Calculated properties

Q: What does PBE+D3(BJ) give for Cd6 S5 Se1 (space group P3m1)?
A: The volume is 25.8 Å³/atom.